Calculated properties

When Pt2FePd (Imm2) is calculated with PBEsol+DMFT, the largest long-lived d-shell local moment in the paramagnetic state is 2.788 Bohr magnetons and the largest instantaneous d-shell magnetic moment is 2.949 Bohr magnetons.
When orthorhombic IrCo5Al6 (Cmmm) is calculated with PBEsol+DMFT, the largest long-lived d-shell local moment in the paramagnetic state is 0.189 Bohr magnetons, the largest instantaneous d-shell magnetic moment is 1.330 Bohr magnetons and the quasi-particle mass in units of the bare band mass is 1.407.
We ran PBEsol+DMFT on orthorhombic NbPdSi (Pnma) (+1% uniaxial strain along [100]) and found that its largest long-lived d-shell local moment in the paramagnetic state is 0.109 Bohr magnetons, its largest instantaneous d-shell magnetic moment is 1.741 Bohr magnetons and its quasi-particle mass in units of the bare band mass is 1.102.
We ran PBEsol+DMFT on Ba3Nb2TiO9 (P-3m1) and found that its largest long-lived d-shell local moment in the paramagnetic state is 0.194 Bohr magnetons, its largest instantaneous d-shell magnetic moment is 1.457 Bohr magnetons and its quasi-particle mass in units of the bare band mass is 1.251.
When hexagonal CrV3C2N2 (P-6m2) is calculated with PBEsol+DMFT, the largest long-lived d-shell local moment in the paramagnetic state is 0.247 Bohr magnetons, the largest instantaneous d-shell magnetic moment is 1.877 Bohr magnetons and the quasi-particle mass in units of the bare band mass is 1.326.
When tetragonal Co4Ni3 (I4/mmm) is calculated with PBEsol+DMFT, the largest long-lived d-shell local moment in the paramagnetic state is 0.858 Bohr magnetons, the largest instantaneous d-shell magnetic moment is 1.629 Bohr magnetons and the quasi-particle mass in units of the bare band mass is 2.249.
When orthorhombic chromium thiobromide (Pmmn) is calculated with PBEsol+DMFT, the largest long-lived d-shell local moment in the paramagnetic state is 3.130 Bohr magnetons and the largest instantaneous d-shell magnetic moment is 3.333 Bohr magnetons.
We ran PBEsol+DMFT on trigonal ordered MnSe0.5Te0.5 (P3m1) (remark: not the ground state) and found that its largest long-lived d-shell local moment in the paramagnetic state is 4.844 Bohr magnetons and its largest instantaneous d-shell magnetic moment is 4.860 Bohr magnetons.
When tetragonal FeSn4 (P4/mcc) is calculated with PBEsol+DMFT, the largest long-lived d-shell local moment in the paramagnetic state is 0.460 Bohr magnetons, the largest instantaneous d-shell magnetic moment is 1.768 Bohr magnetons and the quasi-particle mass in units of the bare band mass is 1.460.
We ran PBEsol+DMFT on RuAlO3 (R-3) and found that its largest long-lived d-shell local moment in the paramagnetic state is 0.575 Bohr magnetons, its largest instantaneous d-shell magnetic moment is 1.381 Bohr magnetons and its quasi-particle mass in units of the bare band mass is 1.812.
We ran PBEsol+DMFT on tetragonal Mn3FePt4 (P4/mmm) (on the lattice of Mn3FeCo4) and found that its largest long-lived d-shell local moment in the paramagnetic state is 3.193 Bohr magnetons and its largest instantaneous d-shell magnetic moment is 3.411 Bohr magnetons.
When cubic CoIr3 (Pm-3m) (-1.2% biaxial strain in the (001) plane) is calculated with PBEsol+DMFT, the largest long-lived d-shell local moment in the paramagnetic state is 0.405 Bohr magnetons, the largest instantaneous d-shell magnetic moment is 1.533 Bohr magnetons and the quasi-particle mass in units of the bare band mass is 1.220.
When B19 MoPt (-1.5% biaxial strain in the (001) plane) is calculated with PBEsol+DMFT, the largest long-lived d-shell local moment in the paramagnetic state is 0.093 Bohr magnetons, the largest instantaneous d-shell magnetic moment is 1.746 Bohr magnetons and the quasi-particle mass in units of the bare band mass is 1.082.
When rhombohedral ZrMnZn3Hg (R3m) is calculated with PBEsol+DMFT, the largest long-lived d-shell local moment in the paramagnetic state is 2.255 Bohr magnetons and the largest instantaneous d-shell magnetic moment is 2.887 Bohr magnetons.
We ran PBEsol+DMFT on tetragonal W4Ni (I4/m) and found that its largest long-lived d-shell local moment in the paramagnetic state is 0.108 Bohr magnetons, its largest instantaneous d-shell magnetic moment is 1.082 Bohr magnetons and its quasi-particle mass in units of the bare band mass is 1.109.
We ran PBEsol+DMFT on tetragonal Sc4RuCo (P4/mmm) (+1.5% biaxial strain in the (001) plane, other dimensions held) and found that its largest long-lived d-shell local moment in the paramagnetic state is 0.465 Bohr magnetons, its largest instantaneous d-shell magnetic moment is 1.462 Bohr magnetons and its quasi-particle mass in units of the bare band mass is 1.380.